Calculated properties

orthorhombic Zn2CaSi2 (space group Imm2), neutral Si self-interstitial, 25-atom cell by LDA → D(E) averaged from about 0.4 eV below to about 0.4 eV above E_F 0.260 states/eV per atom
bcc lithium metal, neutral Li self-interstitial, 54-atom cell by PBE → D(E) averaged from about 0.4 eV below to about 0.4 eV above E_F 0.475 states/eV per atom
trigonal NbSiC2 (space group P3m1) by LDA → D(E) averaged from about 0.4 eV below to about 0.4 eV above E_F 0.371 states/eV per atom
Ta2W3CN4 (space group P-6m2), O substituting for N (next to 6 W), 25% O by rSCAN → D(E) averaged from about 0.4 eV below to about 0.4 eV above E_F 0.309 states/eV per atom
hexagonal TiZrN2 (space group P-6m2), neutral interstitial O, 36-atom cell by PBE → D(E) averaged from about 0.4 eV below to about 0.4 eV above E_F 0.284 states/eV per atom
rhombohedral ScRuBi2O6 (space group R3) by PBEsol (remark: doubtful) → D(E) averaged from about 0.4 eV below to about 0.4 eV above E_F 0.362 states/eV per atom, spin polarization around the Fermi energy -66.92 %
cubic ZnNiTa6 (space group Pm-3), Cd-on-Zn substitution, 1 in 4 by PBEsol (remark: doubtful) → D(E) averaged from about 0.4 eV below to about 0.4 eV above E_F 1.054 states/eV per atom
1T-tantalum disulfide (space group P-3m1), Cl-on-S substitution, 1 in 18 by optB88-vdW → D(E) averaged from about 0.4 eV below to about 0.4 eV above E_F 0.342 states/eV per atom